Calculated properties

- Mn in R-3m, no. 166, at 10 GPa: DFT-HSE06 density of states within about 0.2 eV of the Fermi level 0.815 states/eV per atom, mean Fermi velocity 3.978 10⁵ m/s
- MgYAu2Cd2 in P-3m1, +1.5% biaxial strain in the (0001) plane: MS-PBEl density of states within about 0.2 eV of the Fermi level 0.457 states/eV per atom, energy relative to the unstrained cell 6.008 meV/atom, mean in-plane stress, positive in tension 2.946 GPa
- SrAuZn in Imma: optB86b-vdW density of states within about 0.2 eV of the Fermi level 0.614 states/eV per atom
- Al3CuNiPt in P4mm, no. 99: DFT-r2SCAN density of states within about 0.2 eV of the Fermi level 0.284 states/eV per atom, Drude plasma energy (mean over directions) 6.328 eV, Drude plasma energy (in the basal plane) 6.856 eV, resistivity times mean free path, ρλ (mean over directions) 10.80 10⁻¹⁶ Ω m², resistivity times mean free path, ρλ (in the basal plane) 9.481 10⁻¹⁶ Ω m², resistivity times mean free path, ρλ (along c) 14.94 10⁻¹⁶ Ω m²
- Cr4NbTi in F-43m, no. 216: DFT-HSE06 density of states within about 0.2 eV of the Fermi level 0.400 states/eV per atom
- Ga4ScLa in P6/mmm, no. 191: r2SCAN+SOC density of states within about 0.2 eV of the Fermi level 0.573 states/eV per atom
- Ga3AlN2As2 in P3m1, no. 156, at 4 GPa: DFT-HSE06 density of states within about 0.2 eV of the Fermi level 0.056 states/eV per atom
- WTiN2 in I41/amd, no. 141: MS1 density of states within about 0.2 eV of the Fermi level 0.517 states/eV per atom